Simulation summary

| Compound | Case | Functional | Remark | Al 2p3/2 core ionization energy (relative to the vacuum level of the surface with no adsorbate, calibrated using one experimental peak) [eV] |
|---|---|---|---|---|
| AlN(0001) surface with three F atoms per four surface Al atoms | surface Al atom (bonded to 3 N; 2.0 Å below the adsorbate-free surface's top heavy atom) beside intact adsorbed HNMe2, at a coverage of 1.00/nm² | PBEsol ΔSCF on r2SCAN+rVV10 geometries | its lab check passed, but had no case like this; the slab has an unscreened polarization field; the slab's own field lowers the top's lines by roughly 0.55 eV against the substrate's; its calibration, in a metal, may not carry over; a bond of the surface opens | 80.48 |
| amorphous Al2O3 with 7.2 F atoms/nm² | surface Al atom (bonded to F, H and 4 O; 1.8 Å below the adsorbate-free surface's top heavy atom) beside intact adsorbed SiHMe3, at a coverage of 0.90/nm² | HSE06 ΔSCF on r2SCAN+rVV10 geometries | its lab check passed, but had no case like this; one small patch, and a learned potential made the glass; the surface is metastable, as it has a lower form; its calibration, in a metal, may not carry over | 81.67 |